First-principles data

Formula  Symmetry  Method  Result
RuRh4  R-3m  DFT (r2SCAN)  volume per atom 14 Å³ per atom
tetragonal Ga₃MoTi₄  #139  DFT (r2SCAN)  wavelength of the dip in reflectivity 510 nm; reflectance R(λ_dip) 52 %
Cu3ScTe3  R-3  r2SCAN + SOC  spin-orbit split-off energy 0.59 eV; valence-band spin splitting Δ_v 0.00 meV; k-linear spin-splitting coefficient of the valence band 0.00 eV Å; conduction-band spin splitting 0.00 meV; spin-splitting coefficient α_CB 0.00 eV Å
monoclinic CuAgSe₂  #12  DFT (r2SCAN)  volume per atom 21 Å³ per atom
orthorhombic Ba₄SbAsO  #63  r2SCAN+rVV10  volume per atom 34 Å³ per atom
monoclinic C₂H₆S₂  #14  r2SCAN+rVV10  formation enthalpy -0.1 eV/atom
Hf3Au4Si2  P-62m  DFT (r2SCAN)  ⟨ε_2^inter⟩ (800–2500 nm) 23
orthorhombic InBiAg₂S₄  #31  r2SCAN+rVV10 shifted to the HSE06 gap  refractive index for 589 nm light polarised parallel to the a-axis 3.38; refractive index at 589 nm for light polarized along b 2.75; refractive index n_c at 589 nm 2.91